Computed values

full matrix elements in PBEsol, on HSE06's bands gives tetragonal BaCN2 (carriers: electrons) an electron mobility calculated with full electron–phonon matrix elements of 24 cm²/Vs.